DFT results

orthorhombic AlBNP [Pmm2, no. 25], -2% biaxial strain in the (010) plane by DFT (LDA) -> volume 10.7 Å³/atom
15R-ZnS [R3m, no. 160], +3.6% uniaxial strain along [11-20] by Stillinger-Weber (force field) -> strain energy 5.095 meV per atom, uniaxial stress (tension positive) 2.641 GPa
tetragonal CaRhN [P4/mmm, no. 123] by DFT (PBEsol) -> volume 15.7 Å³/atom
hexagonal Zr₃In₃Al₂ [P-62m, no. 189] by vdW-DF3-opt2 -> formation energy from the elements -0.32 eV per atom